Simulation summary

formula & symmetry & system & method & remark & result \\
\hline
CoSc3C4 & Immm & - & r2SCAN+rVV10 & - & density of states N(E) averaged over approximately E_F ± 0.2 eV 0.332 states/eV per atom \\
GeSSe & C2 & - & TPSS & doubtful: it includes the strain energy of another functional's geometry & ΔE_f -0.16 eV atom⁻¹ \\
Sn9Si3O16 & C222 & -1.5% biaxial strain in the (001) plane & DFT (r2SCAN) & - & E(ε) − E(0) 3.624 meV per atom; average in-plane stress (tensile positive) -2.919 GPa \\
Hg3K2Ge2Te8 & C2 & - & PET-OMat-S (machine-learned potential) & - & B_0 12 GPa \\